Calculated properties

According to PBEsol, quasi-harmonic to first order, YRu₂Si₂ (I4/mmm) has a PBEsol thermal pressure coefficient at 300 K of 3.27 MPa/K, an a-axis thermal expansion coefficient at 300 K (PBEsol) of 5.2 ×10⁻⁶ K⁻¹, a b-axis coefficient of thermal expansion α_b at 300 K calculated with PBEsol of 5.2 ×10⁻⁶ K⁻¹ and a PBEsol linear thermal expansion coefficient along the c axis at 300 K of 9.9 ×10⁻⁶ K⁻¹.
According to PBEsol, quasi-harmonic to first order, GdRh₃B₂ (P6/mmm) has a PBEsol thermal pressure coefficient at 300 K of 6.37 MPa/K, an a-axis thermal expansion coefficient at 300 K (PBEsol) of -3.5 ×10⁻⁶ K⁻¹, a b-axis coefficient of thermal expansion α_b at 300 K calculated with PBEsol of -3.5 ×10⁻⁶ K⁻¹ and a PBEsol linear thermal expansion coefficient along the c axis at 300 K of 35.9 ×10⁻⁶ K⁻¹.